Calculated properties

compound, symmetry, case, method, remark, result
Hf6Co5Ir, Immm, -, r²SCAN + SOC, -, magnetic anisotropy constant 0.82 MJ/m³; magnetic anisotropy energy 0.20 meV per magnetic atom; magnetic anisotropy field 6.0 T; magnetic hardness parameter 2.94
La11Pt4In9, Cmmm, -, r2SCAN meta-GGA, -, field gradient Vzz (Pt) 39.5 ×10²¹ V/m²; field gradient's asymmetry (Pt) 0.47
orthorhombic Sc2W3O12, -, "F on the O site (FO), site 8d at 0.17 0.36 0.2", r²SCAN with HSE06 band edges, -, transition level below conduction band (0/-1) 0.33 eV
Mn6AlSi, P4/mmm, -, r²SCAN + SOC, -, magnetic anisotropy constant 1.47 MJ/m³; magnetic anisotropy field 11 T
interface between BaxBe1−xO (x = 0.8) and GaN, -, -, r2SCAN meta-GGA, a learned potential made the glass, insulator density 4.973 g/cm³; insulator's optical permittivity 3.482
Sr2CaAu4Ga3, P-4m2, -, r2SCAN meta-GGA, -, elastic constant (C44) 15.0 GPa
Ba2YSnO6, Fm-3m, -, r2SCAN meta-GGA, -, spin wave stiffness 708 meV Å²; exchange stiffness 1.8 pJ/m
Ba2LaTaO6, P21/c, p-type carriers, r²SCAN + SOC, -, highest power factor over relaxation time (900 K) 39 ×10¹⁰ W/(m K² s)
NiRh2Ir, P4mm, -, r2SCAN meta-GGA, -, field gradient Vzz (Ir) 4.78 ×10²¹ V/m²; field gradient's asymmetry (Ir) 0.00
MnAuInTe3, Cmcm, -, r²SCAN+rVV10, -, field gradient Vzz (Au) -25.9 ×10²¹ V/m²; field gradient's asymmetry (Au) 0.16
MgPdF4, Cmmm, -, r2SCAN meta-GGA, -, Neel temperature 18 K
RbAu(N3)4, C2/c, -, r2SCAN meta-GGA, -, field gradient Vzz (Au) 18.6 ×10²¹ V/m²; field gradient's asymmetry (Au) 0.06
Y2Pd3AuSn4, P-4m2, -, r2SCAN meta-GGA, -, shear modulus 16.6 GPa; Young's modulus 47.1 GPa; universal anisotropy index 0.83
baddeleyite-type HfO2, -, Ba-C pair (BaHf–CO), r2SCAN meta-GGA, -, binding energy (positive if they attract) (Ba_Hf(-2) + C_O(+4) → Ba_Hf–C_O(+2)) 3.70 eV; binding energy (positive if they attract) (Ba_Hf(-2) + C_O(-2) → Ba_Hf–C_O(-4)) -1.67 eV
Ca2Mn(BO3)2, P-1, -, r²SCAN + SOC, -, "orbital moments (spins along [−0.15 0.46 1], Mn) 0.002 μB; orbital moments (spins along [0.91 1 0.26], Mn) 0.002 μB"
Cd2SeTe (001)–CoGa3 interface, -, -, r2SCAN meta-GGA, -, interface energy 0.78 J/m²
a-Zr67Ni26Al7, -, -, r2SCAN meta-GGA, a learned potential made the glass, Young's modulus 67.867 GPa
Cs8Br3Cl4, C2/m, -, r²SCAN+rVV10 shifted to the HSE06 gap, -, computed onset above band gap 0.20 eV; onset of direct absorption at 10 per μm 0.93 eV; direct absorption at 589 nm 4.7 per μm; efficiency of an ideal solar cell 0.5 μm thick by direct absorption 12.6 %
In2IrO6, P42/mnm, -, r2SCAN meta-GGA, -, "sizes of spin moments (with spin-orbit coupling, Ir) 0.26 μB"
LaCr4N4, I4/m, -, r²SCAN + SOC, -, "orbital moments (spins along c, Cr) -0.018 μB"
Fe6CoPt, R-3m, -, r²SCAN + SOC, -, "orbital moments (spins along a, Pt) 0.129 μB"
"tetragonal MgSiAs2 (001) with a cubic InP (100) overlayer, coincidence cell 2", -, -, r²SCAN+rVV10 with HSE06 band edges, not checked against measurements, valence offset (film less substrate) -0.08 eV
BaSrFe4O8, P-31m, -, r²SCAN + SOC, -, magnetic anisotropy constant 0.080 MJ/m³; magnetic anisotropy energy 0.026 meV per magnetic atom
FeIr, C2/m, 193Ir Mössbauer parameters, r2SCAN meta-GGA, -, quadrupole splitting (Ir) -0.78 mm/s; field gradient Vzz (Ir) -5.04 ×10²¹ V/m²; field gradient's asymmetry (Ir) 0.08
Zr2Co3Ge2, R3m, -, r²SCAN + SOC, -, magnetic anisotropy constant 0.061 MJ/m³; magnetic anisotropy energy 0.020 meV per magnetic atom
Zr2Pt2Ga, C2/c, -, r2SCAN meta-GGA, -, field gradient Vzz (Pt) 24.8 ×10²¹ V/m²; field gradient's asymmetry (Pt) 0.21
WMo2Se6, P3m1, p-type carriers, HSE06 + SOC, -, "highest power factor over relaxation time (with a coefficient of at least 100 microvolt per K, 300 K) 2.8 ×10¹⁰ W/(m K² s); highest power factor over relaxation time (with a coefficient of at least 100 microvolt per K, 600 K) 8.4 ×10¹⁰ W/(m K² s); highest power factor over relaxation time (with a coefficient of at least 100 microvolt per K, 900 K) 22 ×10¹⁰ W/(m K² s)"
WFePd4, P4/mmm, -, r²SCAN + SOC, -, magnetic anisotropy constant 0.67 MJ/m³; magnetic anisotropy energy 0.37 meV per magnetic atom
interface between TiO2 and 4H-SiC, -, -, r2SCAN meta-GGA, a learned potential made the glass, insulator density 3.211 g/cm³; insulator's optical permittivity 4.547
VCuZn, Cmme, -, r2SCAN meta-GGA, -, energy above hull 67 meV/atom
Zr2Cu3AuAl2, P3m1, -, r2SCAN meta-GGA, -, field gradient Vzz (Au) -4.17 ×10²¹ V/m²; field gradient's asymmetry (Au) 0.00; quadrupole coupling size (Au) 55.2 MHz; highest NQR line (Au) 27.6 MHz
Ti6ZnSb, Pm-3, -, r2SCAN meta-GGA, -, states at the Fermi level per eV per atom of its element (Ti 3d) 1.10; states at the Fermi level per eV per atom of its element (Zn 3d) 0.023; states at the Fermi level per eV per atom of its element (Sb 5s) 0.019; states at the Fermi level per eV per atom of its element (Sb 5p) 0.13